First-principles data

| Crystal | Space group | Case | Functional | Magnetization M [Bohr magnetons per atom] |
|---|---|---|---|---|
| Pt3Co3Fe2 | P4mm, #99 | -0.5% axial strain in the [100] direction | PBEsol | 1.4 |